Simulation summary

Calculations on the reaction C3H9OSi* + H* → C3H10OSi at a full inhibitor layer of (dimethylamino)trimethylsilane (bound by SiMe3(NMe2) + H* → SiC3H9* + C2H7N; 3.1 per nm²) on OH-covered m-HfO2(-111) (terminal hydroxyls: 2.3 nm⁻², bridging hydroxyls: 2.3 nm⁻²) (slab cell with a surface area of 1.31 nm²) with transition-state theory on optB88-vdW//r²SCAN+rVV10 (remark: r2SCAN+rVV10 missed its lab check on layers' densities and losses) yield a Arrhenius activation energy of desorption of the gaseous product (250 °C) of 1.24 eV and a log10 of the rate constant of desorption of the gaseous product in s⁻¹ (250 °C) of 6.3.
Calculations on tricarbonyl(trimethylenemethane)ruthenium adsorbed on a full inhibitor layer of octylphosphonic acid (bound by OctPO3H2 → PC8H18O3* + ½ H2; 5.0 per nm²), less one molecule per cell, on clean TiN(100) (slab cell with a surface area of 1.78 nm²) with r²SCAN+rVV10 (remark: its electronic state is in doubt) yield a shortest distance from the molecule's H to an inhibitor's H of 2.08 Å, a height of the precursor's Ru above the undisturbed layer's top heavy atom of 1.9 Å and a net Bader charge of the adsorbed molecule of -0.01 e.
Calculations on the reaction O-[C3H9Si]* + TiI4 → O-TiI3* + [C3H9Si]I at a full inhibitor layer of (dimethylamino)trimethylsilane (bound by SiMe3(NMe2) + H* → SiC3H9* + C2H7N; 2.8 per nm²) on amorphous SiO2 surface with an OH density of 4.1 nm⁻² (1.45 nm² slab cell, gas phase at 10 Pa) with transition-state theory on optB88-vdW//r²SCAN+rVV10 (remark: not checked against measurements; one patch of a glass that a learned potential made; the slab has a lower form; with estimated vibrations) yield a log10 of the rate constant of the reaction from the adsorbed state in s⁻¹ (400 °C) of -5.6.